Calculated properties

- Au5Ta [Amm2], Mo_{Ta} defect, 1/6 substitution: HISS density of states within about 0.4 eV of the Fermi energy 0.384 states/eV per atom
- CuRhZrSi2 [F222]: DFT (PBEsol) cell volume per atom 14.5 Å^3/atom
- Ba2PtGa [R3m], (11-20) surface, 6.7 Å film: r2SCAN meta-GGA γ_surf 0.53 J/m2
- SnHf2S6 [P-31m], 2D sheet, 2L: HSE06+D3 calculated energy gap 1.64 eV